1. SbAs$_3$Se$_6$ (No. 11): PET-OMAD-S+D3(BJ) (machine-learned potential) V/N 22.6 Å^3/atom
2. SrSbVO$_5$ (No. 2): GGA-PBEsol effective mass of electrons 2.27 m0
3. calcium metavanadate (No. 12): SevenNet-0 (machine-learned potential) (remark: doubtful: it relaxed to a cell whose proportions differ from the given one's by over 8%) V/N 16.1 Å^3/atom
4. TiVFeCo (F-43m), -0.8% biaxial strain in the (001) plane: PBEsol+DMFT largest paramagnetic-state d-shell local moment at long times 0.686 μ_B, highest instantaneous on-site magnetic moment of the d electrons 1.947 μ_B, quasiparticle mass renormalisation 1.918